First-principles data

CuAu-ordered Ga0.5Al0.5As, Ga-site Ir (IrGa), an ordered alloy; hybrid DFT (HSE06) (remark: a charge may not be stable); maximum stable charge state, q_max 2 e
luzonite Ga0.75Al0.25As (space group P-43m), Al-site Rh (RhAl), an ordered alloy; hybrid DFT (HSE06) (remark: a charge may not be stable); maximum stable charge state, q_max 2 e; lower end of the stable charge-state range -2 e
tetragonal perovskite barium titanium oxide, Ti-site Gd (GdTi); DD-RSH-CAM (remark: the perfect host is probably unstable at 0 K; a further charge may be stable; this method missed its lab check); maximum stable charge state, q_max 1 e; lower end of the stable charge-state range -1 e
isolated Ni adatom on a freestanding 2H-phase MoS2 monolayer biaxially stretched by 2%; hybrid DFT (HSE06); highest thermodynamically stable charge state 1 e; lowest accessible stable charge state q 0.00 e
magnesium aluminium oxide spinel, Mg-site Bi (BiMg); r2SCAN with HSE06 band edges (remark: the carriers may be the host's own; a charge may not be stable); maximum stable charge state, q_max 3 e
ordered Mg0.75Cd0.25Te (space group P-43m), Mg-site Pb (PbMg), an ordered alloy; DD-RSH-CAM (remark: a further charge may be stable); maximum stable charge state, q_max 2 e; lower end of the stable charge-state range 0.00 e
ordered Mg0.25Zn0.75Se (space group P-43m), Au interstitial (Au_i), an ordered alloy; DD-RSH-CAM (remark: a lower state may be missing; this method missed its lab check); maximum stable charge state, q_max 1 e; lower end of the stable charge-state range -1 e
YAG (yttrium aluminum garnet) (space group #230), bismuth at the aluminum position, substitutional site 16a, coordination number 6 with O ligands, mean bond length at the site 1.92 Å; hybrid DFT (HSE06) (remark: a further charge may be stable); maximum stable charge state, q_max 2 e; lower end of the stable charge-state range 0.00 e
α-aluminum trifluoride, Al-site Sc (ScAl); r2SCAN with HSE06 band edges (remark: a further charge may be stable); maximum stable charge state, q_max 0.00 e; lower end of the stable charge-state range -1 e
MgZnO2 (space group Pmc21), Cl on O's site, an ordered alloy, on the 2a site with 2 Mg + 2 Zn neighbours at a mean 1.98 Å; DD-RSH-CAM (remark: a further charge may be stable; this method missed its lab check); maximum stable charge state, q_max 1 e; lower end of the stable charge-state range 0.00 e
zinc-blende CdTe (space group F-43m), As on Cd's site; hybrid DFT (HSE06) (remark: a lower state may be missing; a further charge may be stable); maximum stable charge state, q_max 1 e
BiSbTe3 (space group P2/m), Cu interstitial (Cu_i), an ordered alloy; hybrid DFT (HSE06) (remark: a lower state may be missing; this method missed its lab check); maximum stable charge state, q_max 1 e; lower end of the stable charge-state range 0.00 e